Computed values

According to HSE06+D3(BJ)//r2SCAN+rVV10, a 4-atom In cluster on bare β-Si3N4(0001) (unreacted with the surface) (remark: the same calculation in r2SCAN+rVV10 missed its lab check; the surface is metastable, as it has a lower form) has an E(heaped or upright) − E(flat-lying) of 0.87 eV.